Calculated properties

1. La2Mg4PdPt in Amm2, #38, (010) slab, 6.4-Å-thick slab: r2SCAN+D3(BJ)+SOC E_vac − EF 3.19 eV
2. AuGa3Sc4 in P4/mmm, #123, (110) slab, 7.1-Å-thick slab: DFT-HSE06 E_vac − EF 3.98 eV
3. Ca4La in R-3m, #166, (11-20) slab, 7.6-Å-thick slab: vdW-DF3-opt2 E_vac − EF 2.94 eV
4. Cu2InZr, (110) thin film, t ≈ 9 Å, outermost Cu atoms replaced with Ag: HISS (remark: doubtful: this k-mesh is coarse for a metal) E_vac − EF 4.79 eV
5. C2HfTi in Pmmn, #59, (100) slab, 9.5-Å-thick slab: r2SCAN+rVV10 E_vac − EF 3.57 eV
6. HfZrPd4In2 in P-6m2, (11-20) surface, 4.5 Å film: DFT-r2SCAN E_vac − EF 4.46 eV
7. Au3Cu2In in Cmmm, #65, (010) slab, 19.4-Å-thick slab: r2SCAN+SOC E_vac − EF 4.64 eV
8. Ga4In2S3Te3, Sb dopant on a Te site (Sb_{Te}) (next to 1 Ga and 2 In) in a sheet, 11.1% Sb doping: DFT-HSE06 (remark: doubtful) E_vac − EF 5.05 eV
9. B12Ho in Fm-3m, #225, (001) slab, 3.7-Å-thick slab: PBEsol+U (remark: doubtful: the cell isn't fully relaxed) E_vac − EF 5.86 eV [measured: B12Ho (phase not stated): work function = 4.43 eV (compact sample, effective value at 1900 K, thermionic emission)]
10. Ga2MgSrZn in I-4m2, #119, (100) slab, 8.7-Å-thick slab: vdW-DF3-opt1 E_vac − EF 3.64 eV
11. Si2TaZr3 in Fmm2, #42, (110) slab, 11.3-Å-thick slab: rMS-RPBEl E_vac − EF 3.25 eV
12. NbNi4 in Imma, (100) surface, 7.6 Å film: DFT-r2SCAN E_vac − EF 4.72 eV
13. Ni2CuAl3 in P4/mmm, (110) surface, 4.1 Å film: HSE03 E_vac − EF 4.75 eV
14. AsHfPZr in R3m, #160, (11-20) slab, 7.3-Å-thick slab: DFT-PBEsol E_vac − EF 3.99 eV
15. NiSbSn in R-3m, #166, (0001) slab, 14.1-Å-thick slab: rMS-RPBEl E_vac − EF 4.38 eV
16. Ti2ZnO in Cmcm, (001) surface, 10.3 Å film: DFT (LDA) E_vac − EF 3.92 eV
17. CoPt2 in I4/mmm, #139, (100) slab, 5.4-Å-thick slab: DFT-PBEsol E_vac − EF 5.19 eV
18. AlPd4ZnZr2 in P-3m1, #164, (10-10) slab, 11.1-Å-thick slab: DFT (LDA) E_vac − EF 4.16 eV
19. InNi3 in P63/mmc, #194, (0001) slab, 4.2-Å-thick slab: DFT-r2SCAN E_vac − EF 4.59 eV
20. Sc8Te in P-62m, #189, (10-10) slab, 21.7-Å-thick slab: r2SCAN+SOC E_vac − EF 3.38 eV
21. Au2CaSn2Sr in P-3m1, #164, (11-20) slab, 4.8-Å-thick slab: DFT (LDA) E_vac − EF 3.67 eV
22. Ag3As2Ca3Sb in P-62m, #189, (10-10) slab, 18.7-Å-thick slab: PBEsol+D3(BJ) E_vac − EF 2.30 eV
23. MoTa2W2 in R-3m, #166, (11-20) slab, 9.0-Å-thick slab: DFT-r2SCAN E_vac − EF 4.75 eV
24. TaRh2Ga in P4/mmm, (110) surface, 8.1 Å film: DFT-HSE06 E_vac − EF 4.57 eV
25. Hf3TiS5Se3, neutral Se vacancy (site 3 of 3) in a sheet, 36-atom cell: DFT (LDA) E_vac − EF 5.28 eV
26. BaCuAs in I41md, (100) surface, 11.0 Å film: rev-vdW-DF2 E_vac − EF 3.25 eV
27. TaW5 in C2/m, #12, (100) slab, 14.3-Å-thick slab: HSE12s E_vac − EF 4.06 eV
28. Pd3S2 in R32, #155, (10-11) slab, 13.1-Å-thick slab: DFT-PBEsol E_vac − EF 4.89 eV
29. MgRhZr in P4/nmm, #129, (100) slab, 6.5-Å-thick slab: DFT (LDA) E_vac − EF 2.90 eV
30. CY3 in R-3m, #166, (11-20) slab, 7.1-Å-thick slab: DFT-HSE06 E_vac − EF 2.75 eV
31. GeNi6Te2 in I4mm, #107, (100) slab, 3.7-Å-thick slab: DFT-HSE06 E_vac − EF 4.67 eV
32. InPdSr in Pnma, #62, (001) slab, 8.5-Å-thick slab: DFT-HSE06 E_vac − EF 2.60 eV